tetragonal Br6CaCl6Cr3CsRb3 (space group P4mm) by r2SCAN+rVV10 → density 3.78 g/cm³, energy above competing phases 10 meV/atom, cohesive energy 3.51 eV/atom, states at Fermi level 0.12 per eV per atom
triclinic HfS6Se6Th2Zr3 (space group P1) by r2SCAN+rVV10 → calculated excess of a free layer's least direct gap over its band gap 0.09 eV, depth of a free layer's highest filled level below the vacuum's 6.38 eV, step in the vacuum level across a free layer 0.04 eV, calculated excess of a free layer's band gap over the crystal's 0.21 eV, net moment of a free layer 0 μB per nm²
rhombohedral Ca3Mn4NaTe8 (space group R-3m) by DFT-r2SCAN → shear modulus 22 GPa, Young's modulus 57 GPa
TiTaBO6 (space group P-421m) by DFT-r2SCAN → density 6.82 g/cm³, energy above competing phases 261 meV/atom, cohesive energy 6.76 eV/atom
Ag2SbXeF11 (space group C2/c) by r2SCAN+rVV10 → magnetic moment 0.0 μB/atom
rhombohedral In2NiO6Sn (space group R3) by r2SCAN+U → magnetic moment 0.0 μB/atom
FeIn2Se3S (space group R-3m) by r2SCAN+rVV10 → volume 24 Å³/atom
cubic F6MoSc (space group Fm-3m) by DFT-HSE06 → calculated band gap 3.9 eV
Ruddlesden-Popper Mo2O7Sr3 by DFT-r2SCAN → bulk modulus 159 GPa
orthorhombic O6Pt2Ti (space group Cmmm) by DFT-HSE06 → formation energy -1.4 eV/atom
tetragonal GeSSe (space group P-4) by r2SCAN+rVV10 → formation energy -0.3 eV/atom
monoclinic In2MoO6 (space group P21/c), treated as non-magnetic by DFT-r2SCAN → density 5.53 g/cm³, cohesive energy 4.97 eV/atom